DFT results

With DFT-r2SCAN, we obtain for In at the [1-210](10-12) STGB in hcp Ru (tilt axis [1-210], boundary plane (10-12)) (one segregated atom for every 0.69 nm² of boundary) (remark: this method missed its lab check) a min E_seg vs. substitutional solute in bulk Ru (E_seg < 0: segregation favored) of -0.68 eV.

Calculations on Ag at the coincidence interface of Ru(0001) with β-Si3N4(0001) (one solute atom per 1.58 nm², matched at 25:3 surface cells, rotated by 30°, Si3N4 strained by 2.6% and 2.6%) with RPBE (remark: not checked against measurements; an idealized interface, with no sites tried inside the Si3N4) yield a min E_seg vs. substitutional solute in bulk Ru (E_seg < 0: segregation favored) of -1.46 eV.

Calculations on Si at the coincidence interface of Ru(0001) with N-terminated TiN(111) (substituting on the most compressed Ru site, one solute atom per 1.01 nm², matched at 16:13 surface cells, rotated by 13.9°, TiN strained by 0.3% and 0.3%) with DFT-r2SCAN (remark: not checked against measurements; an idealized interface, with no sites tried inside the TiN) yield an E_seg relative to a substitutional site in bulk Ru (negative if bound) of 0.10 eV.